Calculated properties

optB88-vdW gives In_Sn in Ba2SnO4 (Pbam, orthorhombic) (1 out of 4) (remark: doubtful: the moment doesn't fit the electron count, so bands are partly filled on this k-mesh) a net μ_spin per cell of 0.778 μB and a maximum atom-resolved spin moment of 0.112 μB.

PET-OMAD-S+D3(BJ) (machine-learned potential) predicts that Si substituting for As (next to 1 B) in AlBAs2 (R3m) (1 in 14) has an energy of substitution of 1.16 eV.

r²SCAN+rVV10 gives a 2D form of BN (P-6m2, hexagonal) (3L) an electron affinity of 1.02 eV. In experiments on BN (cubic, F-43m), the electron affinity is -0.3 eV.

DFT-PBEsol predicts that Al_Zn (site 5 of 6) in MgZn3O4 (P3m1, trigonal) (1 out of 18) (remark: doubtful) has an energy of substitution of -2.79 eV.

HSE06@PBE predicts that MgAl2O4 spinel (Fd-3m, cubic) has a calculated widest DOS gap near the Fermi level EF of 6.845 eV and a calculated energy of the lowest unoccupied state relative to the highest occupied state of 6.845 eV.

DFT (LDA) gives the (100) surface of BSbO4 (I-4) (7.2 Å film) an IP of 6.75 eV.

vdW-DF-cx gives NbWO4 (P-6m2, hexagonal) (remark: doubtful) an electronic DOS in a window of about ±0.4 eV centered on the Fermi energy of 0.327 states/eV per atom.

HSE06@PBE gives a (11-20)-oriented film of Ga3Al2Sb5 (thickness ≈ 9 Å, indexed as {110} in the underlying cubic cell, As substituted for the outermost Sb) an IP of 5.11 eV.

MACE-MPA-0 (machine-learned potential) gives Al2PAs (R3m, rhombohedral) an elastic stiffness constant C44 of 34.74 GPa, a νH of 0.312, a Vickers hardness (empirical model) of 5.891 GPa, a polycrystalline longitudinal elastic wave velocity vl of 6.874 km/s, a polycrystalline shear wave velocity of 3.591 km/s and an elastic Debye temperature θD of 427.3 K.

DFT-PBE gives GeSi5C5Sn (Cm, monoclinic) an electronic DOS in a window of about ±0.4 eV centered on the Fermi energy of 0.093 states/eV per atom.

PET-OMAD-S (machine-learned potential) predicts that TaMo (Cmmm) has a formation enthalpy of -0.09 eV per atom.

DFT-PBE gives the (11-20) surface of Ag3In (P-6m2) (7.7 Å film) a work function of 4.05 eV.